- the aqueous cleavage of the Si-Si bond of Si(SiH3)(PH2)(OH)-SiH3 (a cluster model of silicon with phosphorus) by HF, 3 further explicit waters, etchant at 1 mol/L, associative path: PBE0-D3(BJ)/SMD//B3LYP-D4 (remark: this method missed its lab check) free energy of the pre-reaction complex with respect to the isolated reactants at 25 °C 18.4 kJ/mol, ΔG‡(TS1) relative to separated reactants (Si–F formation + 2 H transfers, 25 °C) 60.5 kJ/mol, relative Gibbs energy of the intermediate adduct (25 °C, separated reactants taken as zero) 48.9 kJ/mol, ΔG(25 °C) for separated reactants → TS2 (2 H transfers accompanying Si–Si cleavage) 94.2 kJ/mol, Gibbs energy ΔG of the post-reactive complex relative to the reactants at infinite separation (25 °C) -69.6 kJ/mol
- amorphous indium gallium zinc oxide with an atomic ratio of In:Ga:Zn = 5:1:6, O atom (bonded to 1 Ga and 3 Zn at 1.86 to 2.09 Å), undefected host, quenched structure no. 1: HSE06 on r2SCAN geometries (remark: such values missed their lab check; a learned potential made the glass) ¹⁷O quadrupolar coupling constant C_Q -2.55 MHz
- MgO (space group Fm-3m), cleavage on the (110) plane, cut between atomic planes 1.48 Å apart, with Mg and O outermost on both sides: r²SCAN (remark: on a k-mesh that may miss the band edges) calculated bandgap at a rigid opening displacement of 0.15 Å 5.49 eV, calculated bandgap at a rigid opening displacement of 0.3 Å 5.16 eV, calculated bandgap at a rigid opening displacement of 0.45 Å 4.80 eV, calculated bandgap at a rigid opening displacement of 0.56 Å 4.54 eV, calculated bandgap at a rigid opening displacement of 0.6 Å 4.44 eV, calculated bandgap at a rigid opening displacement of 0.8 Å 3.97 eV
- isolated neutral Mn–Cu diatomic system, lowest-energy state found, classical scattering from the repulsive branch, Mn incident on Cu at rest, as a function of laboratory energy: scalar-relativistic r2SCAN (remark: not checked against measurements) stopping cross section due to elastic nuclear collisions at 186 eV 302 eV Å², stopping cross section due to elastic nuclear collisions at 559 eV 552 eV Å², stopping cross section due to elastic nuclear collisions at 1865 eV 980 eV Å², stopping cross section due to elastic nuclear collisions at 5594 eV 1560 eV Å²
- NbN (niobium(III) nitride) (space group P-6m2), V_N–H complex, H adjacent to 6 Nb and 2 N: r2SCAN+rVV10 on rescaled r2SCAN geometries (remark: not checked against measurements) binding energy E_b between the vacancy and the H interstitial (zero-point vibrations omitted, positive if binding is favourable) 0.50 eV, H–vacancy binding energy (relative to interstitial H, positive for attraction, with r2SCAN ZPE correction) 0.66 eV
- a free-standing (101) film of 12 cation layers cut from polar orthorhombic (Pca21) Hf0.5Zr0.5O2, polar axis c, Hf and Zr in alternate planes, bare: r2SCAN+rVV10 (remark: the same calculation in HSE06 missed its lab check; it may have no barrier to the lower form; only metastable; the k-mesh can miss a band edge) ionisation energy I from bulk E_v at the surface with positive bound charge 4.99 eV, IE from the bulk valence band edge (P⁻ face) 8.34 eV
- alpha-quartz silicon(IV) oxide (space group P3_221), V_O–F_O complex, charge 0, spin 1/2, about C1 symmetry, nucleus: O with 2 Si at 1.61 Å, 3.47 Å from the atom with the most spin: r2SCAN on HSE06 geometries eQV_zz/h at the ¹⁷O nucleus -5.33 MHz, spin density integrated over the atom's Voronoi cell 0.037 electrons
- Si2/t-WSi2(112) (Si-terminated): RPBE//rev-vdW-DF2 (remark: the same calculation in rev-vdW-DF2 missed its lab check; the surface itself rearranges) formation energy relative to SiH4(g) and H2(g) -0.06 eV
- bare Ru(0001) versus methylated amorphous SiO2 (a model of SiOCH), with 2.8 Si-CH3 and 1.4 OH per nm², initial uptake of bis(ethylcyclopentadienyl)ruthenium after the inhibitor 1,2,4-triazole (100 Pa; a layer with a one-molecule gap in each cell wherever it stays), precursor at 10 Pa: transition-state theory on r2SCAN+rVV10 (no better than guessing on published processes) (remark: this method missed its lab check on sticking probabilities; first steps on ideal surfaces, not a film's selectivity; one patch of a glass that a learned potential made; the limits are for a further step that takes 1 s or no time; the slab may have a lower form; this approach missed its lab check on selectivity; uptake on Ru(0001) may be too high; uptake on SiOCH may be too high) minimum log10 ratio of the uptake rate on Ru(0001) to that on SiOCH at 150 °C 18.8, upper limit of the log10 uptake-rate ratio Ru(0001)/SiOCH at 150 °C 22.8
- amorphous-phase Zr2Al2O7, reaction Al-O + NH3 → Al-NH2 + H-O of one molecule with one Al-O bond, single typical site, bond length 1.96 Å, target Al coordination: 5 O, leaving O coordination: 1 Al and 2 Zr, angles to the bond at O: 102°, 139°: transition-state theory on r2SCAN+rVV10 (remark: not checked against measurements; a learned potential made the glass; other bonds change too; may be several orders of magnitude too high; the search is unsure in glasses with a metal; the attacked bond doesn't fully break; no tunnelling or back reaction) log10 of the first-order rate constant in s⁻¹ at 25 °C for a molecule adjacent to the bond -8.4, lg r at 25 °C (reaction frequency r per bond in s⁻¹, gas uptake equilibrated at 1 bar) -38.4
- pyridine adsorbed on bare RuO2(110), coverage 0.85 × 10¹⁴ cm⁻², molecular state: r2SCAN+rVV10 (remark: the slab's magnetism is unchecked; the slab's magnetism is probably much exaggerated) shortest N-Ru bond length between adsorbate and surface 2.14 Å, largest C-N bond length change upon adsorption 0.010 Å
- oxygen-vacancy–hydrogen complex near the interface of an amorphous Al2O3 film on amorphous InGaZn4O7, a-Al2O3 side of interface 2, d = 0.4 Å: HISS (remark: one site in one model; shallow levels aren't counted; the passivant doesn't stay bonded at the defect; a nearby site is lower; a lower state of another sort isn't counted; includes a wider rearrangement of the stack) only stable charge state within the gap of amorphous InGaZn4O7 3 e
- conversion of adsorbed Ti(N(CH3)2)2Cl2 and AlH3 species into adsorbed Ti(N(CH3)2)2Cl and AlH3Cl species on γ-TiAl(110) with Al termination: RPBE//rev-vdW-DF2 (remark: this method puts whole depositions too far uphill; a bond is so stretched that an adsorbate may be little more than its pieces) energy change of the surface reaction, each species adsorbed on its own -0.66 eV
- gas-phase dissociative ionization e⁻ + GeH3(iPr) → GeH2(iPr) + H⁺ + 2 e⁻: B2GP-PLYP-D3(BJ)//ωB97X-D3(BJ) (remark: not checked against measurements) thermodynamic threshold (T = 0 K) 17.10 eV
- gas-phase reaction SbH2(OtBu) → SbH2(OH) + Me2C=CH2: ωB97M(2)//PBE0-D3(BJ) (remark: not checked against measurements) H_TS − H_reactants at 298 K, single step 234.2 kJ/mol
- clean Si(001)-2×1, strained by +1.5% in its plane, reaction Ge2H6(g) → GeH3* + GeH3* (dissociative adsorption; the two halves go to facing atoms of two dimer rows) at whichever two nearby dimer atoms give the lowest path (bare Si and bare Si), 2.44 nm² cell: r2SCAN+rVV10 zero-point correction to E_a from the adsorbed state 0.00 eV, ZPE(TS) − ZPE(separated reactants) -0.01 eV, ΔE_ZPE of adsorption, prior to reaction 0.00 eV
- SiH(OH)2-NHSiH3 + H3PO4 reaction in water (Si–N bond breaking, silicon nitride cluster model), 1 M etchant, 3 more waters treated explicitly, associative channel: PBE0-D3(BJ)/SMD//B3LYP-D4 (remark: this method missed its lab check; the change with temperature is unreliable; ωB97M-V's Si-N barriers are far below those from measured etch rates) decadic logarithm of the Eyring–Polanyi rate per bond in s⁻¹ at 80 °C with etchant at 1 mol dm⁻³ 5.4, decadic logarithm of the Eyring–Polanyi rate per bond in s⁻¹ at 160 °C with etchant at 1 mol dm⁻³ 4.7
- wurtzite-structure AlN containing 8.33 at.% lithium and 8.33 at.% tantalum relative to total cations, zero pressure, one Al40Li4Ta4N48 SQS, single-domain state: LDA (remark: not checked against measurements) elastic modulus C11 331 GPa, elastic modulus C12 141 GPa, elastic modulus C13 116 GPa, elastic modulus C33 220 GPa, elastic modulus C44 101 GPa
- Ruddlesden-Popper phase Sr4Hf3O10, P21/c symmetry, relaxed to zero stress, a ≤ b along the ideal RP parent axes: PBEsol on r2SCAN+rVV10 geometries (remark: not checked against measurements; the Ruddlesden-Popper cell can't hold tilts that may lower it) avg. Sr Born effective charge (BEC, aa component) 2.44 e, bb component of the Born effective charge tensor averaged over Sr sites 2.44 e, ⟨Z*_cc⟩ of Sr 2.59 e, avg. Hf Born effective charge (BEC, aa component) 5.67 e, bb component of the Born effective charge tensor averaged over Hf sites 5.67 e, ⟨Z*_cc⟩ of Hf 5.37 e
- hydroxyl-terminated alpha-Al2O3(1-102) with 4.1 terminal and 4.1 bridging OH groups per square nanometer, Si atom (in C3H9Si; bonded to 3 C, and to O of the surface) of the adsorbed product of the step O-H* + SiMe3(NMe2) → O-SiMe3* + HNMe2, coverage 0.82 × 10¹⁴ cm⁻²: HSE06 ΔSCF on r2SCAN+rVV10 geometries (remark: its lab check passed, but had no case like this; the product may have lower forms) Si 2p3/2 binding energy (referenced to the vacuum level of the adsorbate-free surface, calibrated to one measured line) 105.15 eV
- gaseous NbH5, name: niobium pentahydride: ωB97X-D3(BJ) Nb partial atomic charge (Hirshfeld) 0.70 e, least positive hydrogen partial atomic charge (Hirshfeld) -0.18 e, highest net charge on an individual hydrogen atom from Hirshfeld population analysis -0.13 e
- the reaction Rh(acac)(cod)* → Rh(cyclo[CH2CH2CHCHCH2CHCHCH])(acac)* + H* on Rh(111) precovered with 10.2 H per nm², 1.57 nm² cell, acac: acetylacetonate, cod: 1,5-cyclooctadiene: RPBE//rev-vdW-DF2 (remark: any barrier to entering the layer is left out) transition-state level on the energy profile, with the gas-phase reactant as zero 2.15 eV
- vacant O site in amorphous In–Ga–Zn oxide (In:Ga:Zn = 2:3:1), N = 174 atoms, sample 2, E_F − E_CBM = 0, with respect to ½O2: r²SCAN (remark: a learned potential made the glass; not checked against measurements; corrected for the glass's own relaxation) E_form,min + E_mig (long-range), charge +2 3.43 eV
- clean In0.5Ga0.5As(110) surface, etch step *AsH2 + *AsH → *As + AsH3(g) (AsH3 forming from AsH2 and a neighbouring AsH; once the site has reacted with 3 HF), 1.46 nm² surface cell: HSE06-D3(BJ)//r2SCAN+rVV10 (remark: not checked against measurements; other bonds change too; the alloy is an ordered stand-in; the initial surface may have a lower form) reaction energy to separated products at the most favourable site found 1.48 eV
- amorphous indium gallium zinc oxide with an atomic ratio of In:Ga:Zn = 10:1:1, O atom (bonded to 3 In and 1 Ga; 3.70 Å from the defect) at interstitial H (charge +1; as a hydroxyl; nearest metals In at 2.5 Å, In at 2.6 Å, In at 2.8 Å, In at 2.9 Å and In at 2.9 Å): HSE06 on r2SCAN geometries (remark: such values missed their lab check; a learned potential made the glass; the structure isn't a minimum in HSE06; includes a lasting rearrangement of the glass) ¹⁷O quadrupolar coupling constant C_Q -3.74 MHz
- interstitial F in amorphous In-Ga-Zn oxide (In:Ga:Zn = 1:2:1), at a site where it rests at charge -1 as a fluoride ion, with F bonded to Ga at 1.89 Å, Ga at 2.21 Å, Fermi level at the conduction band minimum, against ½F2: r²SCAN (remark: a learned potential made the glass; not checked against measurements; one site in one model) E_f (q = -1) -3.47 eV
- OH-terminated amorphous HfO2 (6.7 OH nm⁻²), reaction [C2H5O]* + MoCl5 → Cl* + [C2H5O]MoCl4 at a full inhibitor layer of ethanol (bound by EtOH + OH* → C2H5O* + H2O; 5.9 per nm²), less one molecule per cell,, 1.19 nm² periodic slab, gas held at 10 Pa: transition-state theory on optB88-vdW//r2SCAN+rVV10 (remark: not checked against measurements; a structure isn't fully relaxed; from a constrained structure, not a true saddle; its electronic state is in doubt; one patch of a glass that a learned potential made; the top may be a constrained point on the way into the layer; with estimated vibrations) log10 of the rate constant from the adsorbed state in s⁻¹ at 400 °C 6.6
- amorphous indium gallium zinc oxide with an atomic ratio of In:Ga:Zn = 2:2:1, O atom (bonded to 1 In and 2 Ga at 1.84 to 2.18 Å), undefected host, quenched structure no. 8: LAK on r2SCAN geometries (remark: such values missed their lab check; a learned potential made the glass) ¹⁷O quadrupolar coupling constant C_Q 4.95 MHz
- gaseous ZrCl(OMe)3, name: chlorotrimethoxozirconium: ωB97X-D3(BJ) r(Zr-Cl) 2.390 Å, Zr–O distance (center to ligand) 1.911 Å, Cl–Zr–O valence angle 109 °, θ_O-Zr-O 110 °
- bond scission in a free ReO(NH2) molecule to form ReO and NH2: B2GP-PLYP-D3(BJ)//ωB97X-D3(BJ) (remark: not checked against measurements; a ground state's spin is unsure; lacks the spin-orbit correction) BDE(0 K) 4.28 eV
- clean (001) face of TiSi2 in the C54 structure, surface Ti atom (bonded to 8 Si, and to Cl of the adsorbate; 0.1 Å above the adsorbate-free surface's top heavy atom; one of 2 alike) beside intact adsorbed TaCl5, coverage 0.64 × 10¹⁴ cm⁻²: r2SCAN on r2SCAN+rVV10 geometries (remark: the thin slab distorts; the surface is metastable, as it has a lower form; at best metastable, as a reacted form is lower) ground-state q_Bader(Ti) 1.31 e, Bader charge of Ti with the core hole (hole charge included) 0.92 e
- bare (110) face of tungsten, ethanethiol adsorbed, 1.13 nm² periodic slab, gas held at 10 Pa: transition-state theory on r2SCAN+rVV10 log10 of the equilibrium fractional coverage of the molecular (non-dissociated) precursor state at 250 °C, ignoring its reactions 0.0